Co2TiWO8 [Amm2]
functional: DFT-PBE
remark: not the ground state
ΔE_f: -1.7 eV atom⁻¹